vdW-DF3-opt2 gives the (100) surface of RbCaSb in P4/nmm (16.0 Å film) (remark: doubtful: it includes the strain energy of another functional's geometry) a surface formation energy of 0.50 J/m².
r²SCAN predicts that ordered Ba₁.₅Sr₀.₅PdAg₃Ga₄ in Fmm2 has a volume of 22.6 A^3/atom.
HSE predicts that the (1 0 1) surface plane of Ba-Sr-In compound BaSr₂In₃ in P4/mmm (7.7 Å film) (remark: doubtful: it includes the strain energy of another functional's geometry) has a surface formation energy of 0.62 J/m².
DFT-LDA gives the (11-20) surface of Be2Zn3Se5 in R3m (7.7 Å film) an ionization energy of 6.03 eV.